Compound, Symmetry, Case, Functional, Remark, Result
beta′-MoO3, -, "ruthenium incorporated on the molybdenum sublattice (site 2 of 2), site fraction 1/8", MS1, -, net spin moment of the cell 2 μB; largest spin moment on one atom 1.047 μB
Ta5VSn2, "P-4m2, No. 115", "indium incorporated on the tin sublattice, site fraction 1/8", r2SCAN, -, density of states within about 0.4 eV of the Fermi level 1.045 states/eV per atom
Ba2Cu2HfS5, "C2/m, No. 12", -, r2SCAN, -, lattice constant a 13.67 Å; lattice constant b 3.940 Å; lattice constant c 9.188 Å; density 5.533 g/cm³; mean distance to the nearest neighbour 2.483 Å; β of the conventional cell 116.1 °
Ge2BiSbS2Te3, "Cm, No. 8", -, rev-vdW-DF2, doubtful, electron effective mass 0.22 electron masses
Pb2GeBr6, "P-31m, No. 162", "2D sheet, 1L", r²SCAN+rVV10, -, formation energy -1.0 eV per atom
SnGe2, I-4m2, -, r2SCAN, -, lattice constant a 4.227 Å; lattice constant c 17.98 Å; density 5.457 g/cm³; mean distance to the nearest neighbour 2.572 Å; shortest distance between two atoms other than H 2.516 Å
MnPt2Se6, "C2/m, No. 12", "2D sheet, 1L", r2SCAN, -, electron affinity 4.9 eV
BaSi2, P6/mmm, "Ca substituting for Ba, 1 in 12", MACE-MPA-0 (machine-learned potential), -, substitution energy 0.2 eV
Y3Pd2Al(110) slab, "P4/mmm, No. 123", 4.9 Å thick layer, PBEsol, -, surface energy 1.1 J/m²
Ti3Sn, "Pm-3m, No. 221", "lanthanum incorporated on the titanium sublattice, site fraction 1/24", HSE06, -, density of states within about 0.4 eV of the Fermi level 0.877 states/eV per atom
ZnWS4, C2/c, -, r²SCAN+rVV10, -, formation energy -0.5 eV per atom
Zn3SSeTe, "Imm2, No. 44", -, HSE06, -, electron effective mass 0.15 electron masses